{"compound": "a-SiO₂ with 4.1 F/nm²", "system": "reaction F* + aniline → NHPh* + HF, 1.45 nm² cell, gas at 10 Pa", "method": "transition-state theory on ωB97M-V//r²SCAN+rVV10", "remark": "r2SCAN+rVV10 missed its lab check on sticking probabilities; one patch of a glass that a learned potential made; the slab has a lower form", "Arrhenius activation energy Ea with the adsorbed state as initial state, T = 250 °C [eV]": 1.40, "lg(k/s⁻¹) for the reaction starting from the adsorbed state, 250 °C": -1.8, "common logarithm of the rate coefficient for the reverse process (per second) at 250 °C": 8.4, "log10 of the reactive uptake coefficient at 250 °C": -12.4}